## HfSnMoO6 in #102
r2SCAN results
band gap pressure coefficient: -2.0 meV/GPa
theoretical volume deformation potential of the band gap aV: 0.45 eV
theoretical derivative of the smallest direct gap with respect to ln V: 0.37 eV
d(log moment)/d(log volume): 0.18
bulk modulus (K): 225 GPa

## Nb2Pd9Te in #123
r2SCAN results
interband ε2 averaged over 800–2500 nm: 41

## Ca(O2)Br in #12
r2SCAN shifted to the HSE06 gap results
refractive index (589 nm, 4° from c): 1.76
refractive index at 589 nm for light polarized along b: 1.86
refractive index at 589 nm nearly normal to the bc plane: 1.87

## Cs2NaRhBr6 in #164
r2SCAN+rVV10 shifted to the HSE06 gap results
static refractive index n(0): 1.92
electronic dielectric constant: 3.67
index of refraction n for 589 nm light: 1.99
birefringence Δn at long wavelengths: 0.038
double refraction for 589 nm light: 0.052
Abbe number: 15

## KCuCl2F in #140
r2SCAN+U results
E_f: -1.68 eV atom⁻¹

## Ba2GeSb2 in #14
r2SCAN+rVV10 results
per-atom electron population of the occupied Ba(5p) states: 6.0
VBM-referenced center of mass of the occupied Ba 5p partial DOS: -13.64 eV
per-atom electron population of the occupied Ge(4s) states: 1.5
VBM-referenced center of mass of the occupied Ge 4s partial DOS: -8.79 eV
per-atom electron population of the occupied Ge(4p) states: 2.9
per-atom electron population of the occupied Sb(5s) states: 1.7

## La12ZnSn3 in #123
r2SCAN results
E_f: -0.43 eV atom⁻¹

## Rb4NpSe5 in #79
r2SCAN+rVV10 results
zz component of the Rb electric-field-gradient tensor in its principal axis system: 3.46 ×10²¹ V/m²
(Vxx − Vyy)/Vzz at the Rb site: 0.49
Rb NQCC (absolute value): 11.2 MHz
maximum rubidium nuclear quadrupole resonance (NQR) frequency: 5.81 MHz

## Pt2Au in P-3m1
r2SCAN results
interband contribution to ε2 at 3 eV: 10
interband contribution to ε2 at 5 eV: 4.8

## Au8In in #139
r2SCAN results
Bader partial charge averaged over Au sites: -0.12 e
Bader partial charge averaged over In sites: 0.97 e

## UHSeI in #160
HSE06 results
theoretical Eg (direct): 2.33 eV

## RbLiTiCl6 in #149
r2SCAN+rVV10 shifted to the HSE06 gap results
real part of the refractive index at 589 nm with the electric field perpendicular to c: 1.88
nc(589 nm): 1.86